First-principles data

Within DFT-LDA, (Ca, Sn)-codoped w-AlN with Ca on 12.5% and Sn on 12.5% of cation sites (0 GPa, Al36Ca6Sn6N48 quasirandom supercell, single configuration, one polar domain) (remark: not checked against measurements) is found to have an elastic constant C11 of 304 GPa, an elastic constant C12 of 131 GPa, an elastic constant C13 of 111 GPa, an elastic constant C33 of 278 GPa and an elastic constant C44 of 87 GPa.
Within r²SCAN+rVV10, wurtzite-type GaN containing Ge at 12.5% of cation sites and charge-balancing cation vacancies at 4.17% of cation sites (0 GPa, Ga40Ge6N48 quasirandom supercell, single configuration, one polar domain) (remark: not checked against measurements) is found to have an elastic constant C11 of 338 GPa, an elastic constant C12 of 124 GPa, an elastic constant C13 of 89 GPa, an elastic constant C33 of 371 GPa and an elastic constant C44 of 91 GPa.
Within r²SCAN+rVV10, wurtzite AlN with Y on 33.3% of the cation sites ((0001) film at 0% biaxial strain, one quasi-random Al32Y16N48 cell, single domain) (remark: not checked against measurements) is found to have an elastic constant C11 of 256 GPa, an elastic constant C12 of 134 GPa, an elastic constant C13 of 122 GPa, an elastic constant C33 of 227 GPa and an elastic constant C44 of 76 GPa.
Within DFT (PBEsol), Sc-substituted polar orthorhombic HfO2 with Sc on 6.25% of cation sites and 1.56% of the O sites vacant to compensate it (film orientation (111), biaxial strain -3%, alloy model: one Hf30Sc2O63 SQS, domain state: single, tensor axes: 1 = long axis, 3 = P direction from the fluorite reference) (remark: not checked against measurements) is found to have an elastic constant C11 of 435 GPa, an elastic constant C22 of 407 GPa, an elastic constant C33 of 397 GPa, an elastic constant C23 of 146 GPa, an elastic constant C13 of 152 GPa and an elastic constant C12 of 192 GPa.
Within DFT-LDA, B-substituted wurtzite GaN (8.33% cation-site substitution) (single-domain (0001) epitaxial film, +3% biaxial strain, alloy modeled by one Ga44B4N48 SQS) (remark: not checked against measurements) is found to have an elastic constant C11 of 327 GPa, an elastic constant C12 of 94 GPa, an elastic constant C13 of 92 GPa, an elastic constant C33 of 367 GPa and an elastic constant C44 of 106 GPa.
(Zn, Sn)-codoped w-AlN with Zn on 4.17% and Sn on 4.17% of cation sites (0 GPa, Al44Zn2Sn2N48 quasirandom supercell, single configuration, one polar domain) was studied in r²SCAN+rVV10 (remark: not checked against measurements), where its elastic constant C11 equals 391 GPa, its elastic constant C12 equals 138 GPa, its elastic constant C13 equals 107 GPa, its elastic constant C33 equals 374 GPa and its elastic constant C44 equals 115 GPa.
Within DFT-LDA, polar orthorhombic (Pca21) ZrO2 with Ti on 18.8% of the cation sites (stress-free, one quasi-random Zr26Ti6O64 cell, single domain, axis 1 the long one and 3 along the polarization as counted from fluorite) (remark: not checked against measurements) is found to have an elastic constant C11 of 332 GPa, an elastic constant C22 of 372 GPa, an elastic constant C33 of 357 GPa, an elastic constant C23 of 116 GPa, an elastic constant C13 of 89 GPa and an elastic constant C12 of 125 GPa.
Sc,Nb-codoped polar orthorhombic ZrO2 (Pca2₁) with 3.12% Sc and 3.12% Nb on the cation sites (stress-free, one Zr30ScNbO64 SQS, monodomain, 1 = long axis, 3 = polarization direction with fluorite as the nonpolar reference) was studied in r²SCAN+rVV10 (remark: not checked against measurements), where its elastic constant C11 equals 370 GPa, its elastic constant C22 equals 385 GPa, its elastic constant C33 equals 373 GPa, its elastic constant C23 equals 124 GPa, its elastic constant C13 equals 107 GPa and its elastic constant C12 equals 143 GPa.
Within DFT (PBEsol), Hf0.5Zr0.5O2 (Pca2₁) doped with Si at 6.25% of the cation sublattice (stress-free, one Hf15Zr15Si2O64 SQS, monodomain, 1 = long axis, 3 = polarization direction with fluorite as the nonpolar reference) (remark: not checked against measurements) is found to have an elastic constant C11 of 291 GPa, an elastic constant C22 of 351 GPa, an elastic constant C33 of 361 GPa, an elastic constant C23 of 119 GPa, an elastic constant C13 of 88 GPa and an elastic constant C12 of 111 GPa.
Lu-substituted polar orthorhombic Hf0.5Zr0.5O2 with Lu on 6.25% of cation sites and 1.56% of the O sites vacant to compensate it (stress-free, one Hf15Zr15Lu2O63 SQS, monodomain, 1 = long axis, 3 = polarization direction with fluorite as the nonpolar reference) was studied in DFT (PBEsol) (remark: not checked against measurements), where its elastic constant C11 equals 364 GPa, its elastic constant C22 equals 374 GPa, its elastic constant C33 equals 371 GPa, its elastic constant C23 equals 127 GPa, its elastic constant C13 equals 117 GPa and its elastic constant C12 equals 148 GPa.
Ba-substituted polar orthorhombic Hf0.5Zr0.5O2 with Ba on 3.12% of cation sites and 1.56% of the O sites vacant to compensate it (film orientation (111), biaxial strain +1%, alloy model: one Zr16Hf15BaO63 SQS, domain state: single, tensor axes: 1 = long axis, 3 = P direction from the fluorite reference) was studied in r2SCAN meta-GGA (remark: not checked against measurements), where its elastic constant C11 equals 310 GPa, its elastic constant C22 equals 358 GPa, its elastic constant C33 equals 363 GPa, its elastic constant C23 equals 114 GPa, its elastic constant C13 equals 86 GPa and its elastic constant C12 equals 111 GPa.
Lu,Ta-codoped polar orthorhombic ZrO2 (Pca2₁) with 6.25% Lu and 6.25% Ta on the cation sites (stress-free, one Zr28Lu2Ta2O64 SQS, monodomain, 1 = long axis, 3 = polarization direction with fluorite as the nonpolar reference) was studied in DFT (PBEsol) (remark: not checked against measurements), where its elastic constant C11 equals 359 GPa, its elastic constant C22 equals 372 GPa, its elastic constant C33 equals 359 GPa, its elastic constant C23 equals 125 GPa, its elastic constant C13 equals 111 GPa and its elastic constant C12 equals 143 GPa.
polar orthorhombic (Pca21) HfO2 with uncompensated vacancies on 3.12% of the O sites (stress-free, Hf32O62 cell, single domain, axis 1 the long one and 3 along the polarization as counted from fluorite) was studied in HSE06 hybrid DFT (remark: not checked against measurements), where its elastic constant C11 equals 380 GPa, its elastic constant C22 equals 409 GPa, its elastic constant C33 equals 388 GPa, its elastic constant C23 equals 128 GPa, its elastic constant C13 equals 107 GPa and its elastic constant C12 equals 145 GPa.
Within r2SCAN meta-GGA, wurtzite AlN with Ge on 18.8% of the cation sites and compensating vacancies on 6.25% of the cation sites (stress-free, one quasi-random Al36Ge9N48 cell, single domain) (remark: not checked against measurements) is found to have an elastic constant C11 of 356 GPa, an elastic constant C12 of 119 GPa, an elastic constant C13 of 93 GPa, an elastic constant C33 of 340 GPa and an elastic constant C44 of 107 GPa.
Within DFT (PBEsol), In-substituted wurtzite GaN (16.7% cation-site substitution) (0 GPa, Ga40In8N48 quasirandom supercell, single configuration, one polar domain) (remark: not checked against measurements) is found to have an elastic constant C11 of 314 GPa, an elastic constant C12 of 124 GPa, an elastic constant C13 of 94 GPa, an elastic constant C33 of 344 GPa and an elastic constant C44 of 82 GPa.
polar orthorhombic (Pca21) ZrO2 with Sn on 12.5% of the cation sites (stress-free, one quasi-random Zr28Sn4O64 cell, single domain, axis 1 the long one and 3 along the polarization as counted from fluorite) was studied in DFT-LDA (remark: not checked against measurements), where its elastic constant C11 equals 346 GPa, its elastic constant C22 equals 382 GPa, its elastic constant C33 equals 361 GPa, its elastic constant C23 equals 123 GPa, its elastic constant C13 equals 97 GPa and its elastic constant C12 equals 142 GPa.
Within r²SCAN+rVV10, Gd-substituted polar orthorhombic Hf0.5Zr0.5O2 with Gd on 6.25% of cation sites and 1.56% of the O sites vacant to compensate it (film orientation (001), biaxial strain +2%, alloy model: one Hf15Zr15Gd2O63 SQS, domain state: single, tensor axes: 1 = long axis, 3 = P direction from the fluorite reference) (remark: not checked against measurements) is found to have an elastic constant C11 of 254 GPa, an elastic constant C22 of 354 GPa, an elastic constant C33 of 340 GPa, an elastic constant C23 of 106 GPa, an elastic constant C13 of 75 GPa and an elastic constant C12 of 79 GPa.
(Mg, Zr)-codoped w-GaN with Mg on 4.17% and Zr on 4.17% of cation sites (0 GPa, Ga44Mg2Zr2N48 quasirandom supercell, single configuration, one polar domain) was studied in r2SCAN meta-GGA (remark: not checked against measurements), where its elastic constant C11 equals 338 GPa, its elastic constant C12 equals 132 GPa, its elastic constant C13 equals 101 GPa, its elastic constant C33 equals 358 GPa and its elastic constant C44 equals 91 GPa.
Within DFT-LDA, wurtzite AlN with Be on 4.17% of the cation sites and Ge on 4.17% of the cation sites (stress-free, one quasi-random Al44Be2Ge2N48 cell, single domain) (remark: not checked against measurements) is found to have an elastic constant C11 of 394 GPa, an elastic constant C12 of 141 GPa, an elastic constant C13 of 111 GPa, an elastic constant C33 of 372 GPa and an elastic constant C44 of 115 GPa.
Lu-substituted polar orthorhombic HfO2 with Lu on 12.5% of cation sites and 3.12% of the O sites vacant to compensate it (stress-free, one Hf28Lu4O62 SQS, monodomain, 1 = long axis, 3 = polarization direction with fluorite as the nonpolar reference) was studied in HSE06 hybrid DFT (remark: not checked against measurements), where its elastic constant C11 equals 336 GPa, its elastic constant C22 equals 394 GPa, its elastic constant C33 equals 398 GPa, its elastic constant C23 equals 130 GPa, its elastic constant C13 equals 103 GPa and its elastic constant C12 equals 137 GPa.
Within r2SCAN meta-GGA, In-substituted polar orthorhombic ZrO2 with In on 6.25% of cation sites and 1.56% of the O sites vacant to compensate it (film orientation (111), biaxial strain +2%, alloy model: one Zr30In2O63 SQS, domain state: single, tensor axes: 1 = long axis, 3 = P direction from the fluorite reference) (remark: not checked against measurements) is found to have an elastic constant C11 of 252 GPa, an elastic constant C22 of 353 GPa, an elastic constant C33 of 361 GPa, an elastic constant C23 of 111 GPa, an elastic constant C13 of 68 GPa and an elastic constant C12 of 88 GPa.
Within DFT-LDA, Sc-substituted polar orthorhombic Hf0.5Zr0.5O2 with Sc on 6.25% of cation sites and 1.56% of the O sites vacant to compensate it (film orientation (001), biaxial strain 0%, alloy model: one Hf15Zr15Sc2O63 SQS, domain state: single, tensor axes: 1 = long axis, 3 = P direction from the fluorite reference) (remark: not checked against measurements) is found to have an elastic constant C11 of 400 GPa, an elastic constant C22 of 397 GPa, an elastic constant C33 of 390 GPa, an elastic constant C23 of 137 GPa, an elastic constant C13 of 132 GPa and an elastic constant C12 of 166 GPa.
In-substituted wurtzite AlN (33.3% cation-site substitution) (single-domain (0001) epitaxial film, +3% biaxial strain, alloy modeled by one Al32In16N48 SQS) was studied in r2SCAN meta-GGA (remark: not checked against measurements), where its elastic constant C11 equals 283 GPa, its elastic constant C12 equals 91 GPa, its elastic constant C13 equals 96 GPa, its elastic constant C33 equals 264 GPa and its elastic constant C44 equals 96 GPa.
Within DFT-LDA, (Zn, Zr)-codoped w-AlN with Zn on 16.7% and Zr on 16.7% of cation sites (single-domain (0001) epitaxial film, +3% biaxial strain, alloy modeled by one Al32Zn8Zr8N48 SQS) (remark: not checked against measurements) is found to have an elastic constant C11 of 283 GPa, an elastic constant C12 of 124 GPa, an elastic constant C13 of 123 GPa, an elastic constant C33 of 194 GPa and an elastic constant C44 of 104 GPa.